Calculated properties

At the rev-vdW-DF2 level, HfRh4In2Si [P4/mmm, tetragonal] (+2% biaxial strain in the (001) plane) shows an electronic density of states near the Fermi level (within about 0.2 eV) of 0.619 states/eV per atom.